First-principles data

At the DFT (r2SCAN) level, cubic BN (F-43m) containing 5.3×10²¹ cm⁻³ substitutional Si on N sites (6.25% site fraction) (ordered neutral dopants, r2SCAN lattice parameters of the pristine host, site symmetry -43m) (remark: not checked against measurements; another form is close in energy, and other methods may prefer it) shows a mean nearest-neighbor distance of Si of 1.804 Å, a displacement of Si from the lattice site of 0.00 Å, a magnetic moment per dopant of 1 μB, a mean nearest-neighbor distance of the replaced atom in the undoped host of 1.563 Å, a mean linear lattice strain if the cell were freed of 2.189 % and a linear lattice strain per dopant density of 4.12 Å³.

According to DFT (r2SCAN), GaAlAs2 in the P-4m2 structure with 6.25% substitution of Ga by Si (6.8×10²⁰ cm⁻³) (ordered alloy, periodic neutral dopants on -42m-symmetry sites, pristine r2SCAN cell) (remark: not checked against measurements) has a mean nearest-neighbor distance of Si of 2.406 Å, a displacement of Si from the lattice site of 0.00 Å and a mean nearest-neighbor distance of the replaced atom in the undoped host of 2.460 Å.